First-principles data

crystal, symmetry, system, method, remark, result
clean Si(001)-2×1, -, "reaction AsH3(g) → AsH2* + H* (dissociative adsorption; AsH2 goes to the Si atom and H to the Sn atom) at the two atoms of one dimer (bare Si and bare Sn), 2.36 nm² cell", transition-state theory on RPBE//r2SCAN+rVV10, r2SCAN+rVV10 missed its lab check on barriers; a lower path may exist, "lg(k/s⁻¹), adsorbed state → TS, at 800 °C 8.8; lg(k/s⁻¹), adsorbed state → TS, at 1000 °C 9.4"
a-Si3N4 surface bearing 4.3 NH2 groups and 4.3 NH groups per nm², -, "reaction [C2H3O2]* + Ru(C6H6)(chd) → [C2H3O2]Ru(C6H6)* + chd (Ru(C6H6)(chd) = (benzene)(1,3-cyclohexadiene)ruthenium) at a full inhibitor layer of acetic acid (bound by AcOH + NH2* → C2H3O2* + NH3; 4.3 per nm²), less one molecule per cell,, 1.16 nm² slab cell, gas phase at 10 Pa", transition-state theory on optB88-vdW//r2SCAN+rVV10, "not checked against measurements; from a constrained structure, not a true saddle; its edge-sharing tetrahedra may be unusually reactive; one patch of a glass that a learned potential made; the slab has a lower form; the true top may be higher; with estimated vibrations", log10 of the forward rate constant from the adsorbed state (s⁻¹) at 250 °C -13.0
electron-attachment-induced cleavage of vapor-phase CFBr into neutral CBr and the atomic fluorine anion, -, -, CCSD(T)//ωB97X-D3(BJ), not checked against measurements, thermochemical threshold E_th(0 K) 1.59 eV
CH3CHCHC(CH3)O* → CH3CCHC(CH3)O* + H* on Al/Sc-terminated Al3Sc(111), -, -, harmonic transition-state theory on rev-vdW-DF2, this method missed its lab check on barriers, "log10(k_1/s⁻¹), forward step, T = 200 °C 5.3; log10(k_1/s⁻¹), forward step, T = 300 °C 6.7; log10(k_1/s⁻¹), forward step, T = 400 °C 7.7; lg(k_rev/s⁻¹) at 300 °C, site-normalised, unit coverages 4.2; log10 of the reactive uptake coefficient per gas-surface collision at T = 300 °C 0.0"
amorphous gallium zinc oxide with an atomic Ga:Zn ratio of 1:5, -, "O atom (neighbours Zn at 1.93 Å (which has 3 O), Zn at 1.94 Å (4 O), Zn at 2.04 Å (4 O), Zn at 2.10 Å (4 O); 2.91 Å from the defect) at an O vacancy (charge +1; the missing O was bonded to 4 Zn; nearest metals Zn at 1.5 Å, Zn at 2.0 Å, Zn at 2.0 Å, Zn at 2.9 Å and Zn at 3.5 Å)", DFT-r2SCAN, not checked against measurements; a learned potential made the glass; this form is never the stable one in HSE06, oxygen-17 isotropic hyperfine coupling (HFC) -32.7 MHz; ¹⁷O HFC tensor principal value of least magnitude -22.6 MHz; intermediate-magnitude principal value of the ¹⁷O hyperfine tensor -22.7 MHz; principal ¹⁷O HFCC (largest in magnitude) -52.7 MHz
amorphous-phase InGaZnO4, -, "O atom (bonded to 3 Ga; 3.04 Å from the defect) at interstitial H (charge -1; as a hydroxyl; nearest metals Ga at 2.5 Å, Ga at 2.5 Å, Ga at 2.8 Å, Ga at 2.9 Å and In at 3.0 Å)", DFT-r2SCAN, "such values missed their lab check; a learned potential made the glass; metals trap two of the electrons, and in HSE06 such forms are almost never as stable as charge +1; includes a lasting rearrangement of the glass", ¹⁷O quadrupolar coupling constant C_Q 3.85 MHz; asymmetry parameter η of the electric field gradient tensor 0.76
geminal-silanol-terminated α-quartz SiO2(0001) (9.7 OH nm⁻²), -, "etch step (*O)2SiCl2 + HF(g) → (*O)SiCl2F + *OH (HF breaking the Si-O back bond), 1.44 nm² surface cell", transition-state theory on HSE06-D3(BJ)//r2SCAN+rVV10 with a CCSD(T) cluster correction, r2SCAN+rVV10 missed its lab check on barriers, log10(r/s⁻¹) for barrier crossing per vacant site from the gas at 1 Torr and 25 °C -20.4; log10(r/s⁻¹) for barrier crossing per vacant site from the gas at 1 Torr and 250 °C -10.6; log10(r/s⁻¹) for barrier crossing per vacant site from the gas at 1 Torr and 600 °C -5.4; log₁₀[k(25 °C)/s⁻¹] for reaction from the adsorbed complex -16.6; log₁₀[k(250 °C)/s⁻¹] for reaction from the adsorbed complex -4.2; log₁₀[k(600 °C)/s⁻¹] for reaction from the adsorbed complex 2.5
gaseous Ru(CO)3(NH3), -, name: amminetricarbonylruthenium, ωB97X-D3(BJ), -, ZPE correction 1.747 eV
dissociation of PClBr2 into PClBr and Br in the gas phase, -, -, CCSD(T)//ωB97X-D3(BJ), not checked against measurements, 0 K bond dissociation energy 2.53 eV
"slab model of the orthorhombic Pca21 HfO2 (100) surface (free-standing, 2 cation layers)", -, "bare slab, polar direction along c", r2SCAN+rVV10, "not checked against measurements; the film left that phase as it relaxed, and what it became depends on the search", "separation of cation layers 1 and 2 (layer 1 outermost, mean of the two faces) 2.709 angstrom"
product complex of the gas-phase silylation Ti(N(CH3)2)2Cl2 + SiH4 → Ti(N(CH3)2)(SiH3)Cl2 + HN(CH3)2, -, S = 0, r2SCAN-D4//ωB97X-D3(BJ), not checked against measurements, enthalpy relative to the separated reactants at 298 K 48.1 kJ mol⁻¹
reaction Al(N(CH3)2)(acac)* → Al(acac)* + N(CH3)2* on Al-terminated θ-CuAl2(001), -, acac: acetylacetonate, r2SCAN+rVV10//rev-vdW-DF2, the same calculation in rev-vdW-DF2 missed its lab check, E_a from the adsorbed reactant 1.01 eV
amorphous Al2SiO5, -, "one H2 molecule, at one cell's bottleneck, in a ring of 5 Al, 1 Si and 6 O atoms, centred 1.75 Å from the nearest atom of the undisturbed glass, closest contact H to O 1.90 Å", rev-vdW-DF2 on r2SCAN+rVV10 geometries, not checked against measurements; a learned potential made the glass; counted from a lower form of the glass, migration barrier from the lowest-energy site to the highest saddle point on the most favorable path through the glass 1.21 eV
reaction Ge(SH)2(g) + e⁻ → Ge(SH)(g) + SH⁺(g) + 2e⁻, -, -, CCSD(T)//ωB97X-D3(BJ), not checked against measurements, thermochemical threshold E_th(0 K) 13.59 eV
clean Ir(111) surface, -, "C atom (bonded to 2 O and C) of intact adsorbed EtCOOH, 0.98 nm⁻² coverage", r2SCAN ΔSCF on r2SCAN+rVV10 geometries, not checked against measurements, "C 1s core-level shift vs. C bonded to 2 O and C in gaseous propanoic acid (adsorbate-free surface work function added) -1.79 eV; initial-state part of the C 1s shift (relative to C bonded to 2 O and C in gaseous EtCOOH, after adding the adsorbate-free surface's work function) 1.91 eV; final-state (screening) part of the C 1s shift (relative to C bonded to 2 O and C in gaseous EtCOOH, after adding the adsorbate-free surface's work function) -3.70 eV"
gaseous RhI3, -, name: rhodium triiodide, B2GP-PLYP-D3(BJ)//ωB97X-D3(BJ), not checked against measurements; a ground state's spin is unsure, IE_ad (rearranged cation structure) 9.07 eV; EA_adiab 3.20 eV
gaseous MoO2F2⁺, -, "doublet, cation of: difluorodioxomolybdenum", ωB97X-D3(BJ), -, Hirshfeld charge on Mo 1.33 e; least positive Hirshfeld partial charge among the oxygen atoms -0.09 e; most positive oxygen Hirshfeld atomic charge -0.01 e; Hirshfeld atomic charge of each F -0.11 e; integrated spin density on the Mo atom (Hirshfeld partitioning) -0.14; minimum Hirshfeld atomic spin population ρ_s(O) 0.31
the reaction Ru(CH2CHCHCH2)(CO)3* → Ru(CO)3* + CH2CHCHCH2* on Ru(0001), -, -, optB88-vdW//rev-vdW-DF2, the same calculation in rev-vdW-DF2 missed its lab check, E_a from the adsorbed reactant 0.28 eV; transition-state energy referenced to the vapour-phase reactant -3.73 eV
ZrCo2Si2, I4/mmm, "(101)-oriented single crystal, current direction [010], completely diffuse boundary scattering at the surfaces", r2SCAN + a Boltzmann size-effect model, not checked against measurements; its bulk resistivity comes from a calculation that missed its lab check, resistivity of a 5 nm wide square wire at 295 K 52.6 micro-ohm cm; resistivity of a 10 nm wide square wire at 295 K 35.5 micro-ohm cm; resistivity of a 20 nm wide square wire at 295 K 26.2 micro-ohm cm
"slab model of the orthorhombic Pca21 ZrO2 (011) surface (free-standing, 8 cation layers)", -, "polarization along c, 1 F⁻ adsorbed on the positive surface and 1 O replaced by F on the negative surface per 38 Å² cell", r2SCAN+rVV10, not checked against measurements, "d_1,2 (cation layers numbered from the P+ surface) 1.398 angstrom; d_2,3 (cation layers numbered from the P+ surface) 1.989 angstrom; d_3,4 (cation layers numbered from the P+ surface) 1.734 angstrom; d_4,5 (cation layers numbered from the P+ surface) 1.842 angstrom; d_5,6 (cation layers numbered from the P+ surface) 1.752 angstrom; d_6,7 (cation layers numbered from the P+ surface) 1.881 angstrom"
amorphous In-Ga-Zn oxide (In:Ga:Zn = 2:1:2), -, "Zn atom (neighbours O at 1.91, 1.93 and 1.95 Å; nearest metal Zn at 2.88 Å; 2.29 Å from the defect) at an O vacancy (charge +1; the missing O was bonded to 2 In and 1 Zn; nearest metals In at 2.0 Å, In at 2.1 Å, Zn at 2.3 Å, Zn at 2.9 Å and Ga at 3.6 Å)", HSE06 on r2SCAN geometries, a learned potential made the glass; it may ionize in a larger cell; this form is never the stable one in HSE06, atomic s spin population ρ_s in the PAW sphere 0.009 electrons; l = 1 projected spin population in the atom's PAW augmentation sphere 0.010 electrons; on-site d spin population (PAW sphere) 0.007 electrons
clean Mo(110) surface, -, "reaction Ru(EtCp)2 → Ru(EtCp)* + EtCp* (Ru(EtCp)2 = bis(ethylcyclopentadienyl)ruthenium) at a full inhibitor layer of butanethiol (bound by BuSH → C4H9S* + ½ H2; 5.9 per nm²), less one molecule per cell,, 1.54 nm² slab cell, gas phase at 10 Pa", transition-state theory on r2SCAN+rVV10, "not checked against measurements; from a constrained structure, not a true saddle; the inhibitors move aside, over an unknown barrier; the top may be a constrained point on the way into the layer; with estimated vibrations", log10 of the prefactor of the reaction from the adsorbed state in s⁻¹ at 250 °C 12.9; log10 of the forward rate constant from the adsorbed state (s⁻¹) at 250 °C -16.2
"V_O with NH added, near the amorphous SiO2/amorphous InGaZnO4 interface", -, "z = 1.2 Å into amorphous InGaZnO4, with z = 0 at interface 2", DFT-HSE06, one site in one model; includes a wider rearrangement of the stack; a lower structure may be missing; not checked against measurements, "reaction energy for passivation with N2 and H2 molecules as sources and sinks of atoms (negative if exothermic), E_F at mid-gap of amorphous InGaZnO4 0.48 eV; ΔE for passivation by NH3 with H2 released, negative if exothermic, E_F at mid-gap of a-InGaZnO4 1.59 eV"
surface decomposition of SiFI2* to SiFI* + I* on the Si termination of NiSi2(111), -, -, rev-vdW-DF2, not checked against measurements, "surface reaction energy ΔE, each adsorbate in its own cell -0.07 eV"